Computed values

PBE gives HfSiC$_2$ [P6$_3$mc] an electron band mass of 0.32 m_0.
PBEsol gives pyrochlore Hf$_2$Y$_2$O$_7$ (pressure: 4 GPa) a lowest q = 0 optical phonon frequency ν$_{opt}$ (minus sign if imaginary) of 68.79 cm-1.
PBEsol gives AuPt [P4/mmm] ((110)-plane biaxial strain: +1%, cell clamped out of plane) a density of states within about 0.2 eV of the Fermi energy of 0.834 states/eV per atom, an average Fermi velocity of 4.815 10⁵ m/s, a strain energy of 4.508 meV/atom and an average in-plane stress (tensile positive) of 4.396 GPa.
PET-MAD-S 1.6 (machine-learned potential) predicts that NbZrN$_2$ [P$\bar{3}$m1] has a heat of formation of -1.55 eV atom⁻¹.
PBEsol predicts that InAlSc$_2$Y$_2$P$_6$ [P2/m] has a heat of formation of -1.00 eV atom⁻¹.
r2SCAN gives γ-TiH [P4$_2$/mmc] (biaxially strained by +1.2% in the (001) plane) a strain along the (001) plane normal of -1.103 %.
WC gives hcp Ta [P63/mmc] a density of states within about 0.2 eV of the Fermi energy of 1.257 states/eV per atom.
PBE predicts that TiZrSn$_2$O$_6$ [Pmm2] has a theoretical bandgap energy of 1.63 eV.
PBEsol predicts that hexagonal Laves phase Fe$_2$Ti (under uniaxial strain of +3% in the [11$\bar{2}$0] direction, other dimensions fixed) has a net spin moment of 0.43 Bohr magnetons per atom.
r2SCAN predicts that ZnCu$_2$Ni [P4/mmm] (pressure: 12 GPa) has a density of states within about 0.2 eV of the Fermi energy of 0.254 states/eV per atom and an average Fermi velocity of 6.876 10⁵ m/s.
PBE0@PBE gives HfAl$_2$SrO$_6$ [Imm2] a theoretical E$_g$^dir of 6.660 eV.
r2SCAN gives Ti$_2$CaSrO$_6$ [I$\bar{4}$2m] (uniaxial [110] strain of +0.5%) a V/N of 11.6 Å^3/atom.